Simulation summary

PBE+D3(BJ) gives a 2D sheet of MoSTe (#8) (1-layer) (remark: doubtful) a valence band maximum below the vacuum level of 4.9 eV.
PBE0@PBE gives a 2D sheet of r-BN (#160) (4-layer) (remark: doubtful) a valence band maximum below the vacuum level of 6.6 eV.